Calculations on substitutional Si on the C site near the SiO2/4H-SiC(1-100) interface (site coordinated to 4 Si in the 4H-SiC layer, at a distance of 5.6 Å from interface 1) with DFT-HSE06 (remark: one site in one model; shallow levels aren't counted) yield a q(EF = E_VBM), 4H-SiC of 1 e and a stable charge state for EF at the 4H-SiC conduction band minimum of 0.00 e.